Simulation summary

HfO₂ + 6.25 at.% Ce (cation basis), orthorhombic Pbca, antipolar (clamped to the polar phase's (111) plane at 0% biaxial strain, in its own lowest orientation, one quasi-random Hf30Ce2O64 cell) was studied in r2SCAN+rVV10, where its cell volume normalised by the number of cation sites equals 33.45 Å³ and its average in-plane stress (positive = tensile, negative = compressive) equals 0.7 GPa.